* proustite (Ag₃AsS₃): DFT-PBEsol electron effective mass 0.45 electron masses
* Cs2SnHgBr6 (R-3): HISS (remark: doubtful) electron effective mass 0.21 electron masses
* Cs₆K₄AgAuBi₄ (C2/m, No. 12): DFT-PBEsol electron effective mass 0.12 electron masses
* Cs₃KAu₄ (Im-3m, No. 229): DFT-PBEsol (remark: doubtful: the gap is so narrow that the bands may be inverted) electron effective mass 0.26 electron masses
* Cs₂CdPb (Cmcm, No. 63): DFT-r2SCAN electron effective mass 0.50 electron masses
* Zn₂Si₂PSbAs₂ (C2, No. 5): DFT-r2SCAN electron effective mass 0.21 electron masses
* spinel Mg₂SiO₄: revTPSS electron effective mass 0.37 electron masses
* CoPTe (P2₁3, No. 198): DFT-r2SCAN electron effective mass 2.61 electron masses
* ZrP₂O₆F₂ (P-3m1, No. 164): DFT-PBEsol electron effective mass 1.02 electron masses
* AlPSiS (P3m1, No. 156), 2D form, 2L: HSE06+D3 (remark: doubtful: two programs disagree under rVV10) electron effective mass 0.74 electron masses
* In₂SeS, 2D form: rSCAN electron effective mass 0.22 electron masses
* AgMn₂AsTe₄ (I-42m, No. 121): DFT-r2SCAN (remark: not the ground state) electron effective mass 0.50 electron masses
* Na₅AuBr₃Cl (Cm, No. 8): DFT-PBEsol (remark: doubtful) electron effective mass 0.64 electron masses
* Be2CuGaS4 (I-42m): DFT (LDA) electron effective mass 0.66 electron masses
* Mg2Cd3S3Te2 (R3m): WC (remark: doubtful: the gap is so narrow that the bands may be inverted) electron effective mass 0.12 electron masses
* YSI (Pmmn, No. 59), 2D form, 1L: HISS (remark: doubtful) electron effective mass 0.53 electron masses